{"compound": "Hf7Ba2S16", "space_group": "R-3, No. 148", "method": "DFT-PBEsol", "mean electron mass [electron masses]": 1.67}